Calculated properties

DFT (r2SCAN) predicts that a lanthanum substitutional on niobium in NbB2 [P6/mmm] (remark: not checked against measurements; the ideal crystal is unstable in this method) has a defect formation energy of dissolved La, chemical potentials fixed by bulk La and bulk Nb of 3.97 eV.
rev-vdW-DF2 gives the band of the O-H stretch of weakly hydrogen-bonded OH bonded to Hf and Si (one mode per cell) at the reacting site after the step O-H* + O-Hf(OH)3* → (O)2Hf(OH)2* + H2O (earlier: HfCl4 binds at O-H and loses Cl as HCl, then H2O replaces the grafted group's Cl with OH, releasing HCl (three times)) on amorphous SiO2 with 4.1 OH per nm² (1.5 nm² cell) (remark: one small patch, and a learned potential made the glass; the product may have lower forms) a mean bond distance of the stretching bonds of 0.979 Å.
DFT (LDA) gives perovskite-type BaTiO3 in which 1 Ba are replaced by Bi and 1 Ba by K, per 8 formula units (lowest-energy arrangement found, stress-free relaxation, SG P4mm, pseudocubic axes chosen so a ≤ b ≤ c, single domain at 0 K with strain fixed) (remark: the same calculation in r2SCAN+rVV10 missed its lab check; functionals give different space groups; the cell is polar, so this may be a frozen ferroelectric's response) a b-axis relative permittivity between −1 and +1 MV/cm of 157, a b-axis polarization induced by an electric field of 1 MV/cm of 13.85 μC/cm² and an energy storage density at 1 MV/cm along b of 5.34 J/cm³.
ωB97X-D3(BJ) predicts that the transition state for conversion of Mo(OH)2Cl3 and H2O into Mo(OH)3Cl2 and HCl by homogeneous vapor-phase protonolysis (on the doublet potential energy surface) has a bond-breaking Mo···Cl distance of 2.84 Å, a Mo-Cl Mayer bond order (breaking bond) of 0.40, a bond-breaking H···O distance of 1.42 Å, a H-O Mayer bond order (breaking bond) of 0.23, a d(Mo–O) of the forming bond of 1.98 Å and a Mayer bond order of the developing molybdenum–oxygen bond of 0.80.
RPBE//rev-vdW-DF2 gives the reaction HCOOH* → CHOH* + O* on Ir(111) precovered with 1.9 (Cp) per nm² (1.61 nm² cell) (remark: the layer has a lower arrangement that the search missed; any barrier to entering the layer is left out) an apparent activation energy relative to the gas-phase reactant of 1.28 eV.
DFT-PBEsol predicts that wurtzite ZnO co-doped with Li (16.7% of cation sites) and Al (16.7% of cation sites) (0 GPa, one Zn32Li8Al8O48 quasirandom supercell, spatially uniform +P to −P switching through P6_3/mmc) (remark: not checked against measurements) has a polarization switching barrier of 73.2 meV per formula unit, an energy difference between the reversed and initial states at fixed dopant positions of 2.8 meV per formula unit and a ferroelectric polarization Ps along c, half of the total reversal 2P_s of 86.9 μC/cm².
rev-vdW-DF2 predicts that H* on Si-terminated NbSi2(10-12) with N(CH3)2* preadsorbed at a coverage of 3.9 nm⁻² (supercell area of 1.53 nm²) has a net QTAIM charge on the adsorbate of -0.58 e, a ΔWF on adsorption of -0.04 eV and a largest harmonic frequency of the adsorbed species of 1339 cm-1.
LC-ωPBE-D3(BJ)/SMD//B3LYP-D4 predicts that the reaction Si(CH3)2(OSiH3)(CH2CH2CF3) + H2O → Si(OH)(CH3)2(CH2CH2CF3) + SiH3(OH) in aqueous solution (undissociated solutes at 1 mol L⁻¹ in pure water, no explicit solvent molecules) (remark: checked against only a few measurements) has a Gibbs free energy change for the reaction at 25 °C of 11.9 kJ/mol.